| Formula | Symmetry | Case | Method | Work function [eV] |
|---|---|---|---|---|
| hafnium copper silicide Hf₄CuSi₄ | C2/m | (201̄) face | r²SCAN | 4.34 |
| BaPd2Ga | Pnma | (011) surface | r2SCAN+rVV10 | 1.95 |
| thallium silver telluride TlAgTe₂ | P4/nmm | (201) face | r²SCAN | 4.99 |
| Ti₆TaRe₂ intermetallic | C2/m | (001) face | r²SCAN | 3.57 |